First-principles data

At the DFT (r2SCAN) level, a Zn atom (neighbours O at 1.95, 1.97 and 2.07 Å; H at 1.71 Å; nearest metal Zn at 2.94 Å; 1.71 Å from the defect) at an O vacancy holding two H (charge 0; as two H on metals; the missing O was bonded to 3 In and 1 Zn; nearest metals In at 2.1 Å, Zn at 2.1 Å, In at 2.2 Å, In at 2.6 Å and Zn at 2.9 Å) in indium zinc oxide (amorphous, 1 In per 3 Zn) (remark: such values missed their lab check; a learned potential made the glass; the sign means little, as η is near 1) shows a ⁶⁷Zn quadrupole coupling constant (C_Q) of -20.8 MHz and a quadrupole asymmetry parameter η of 0.90.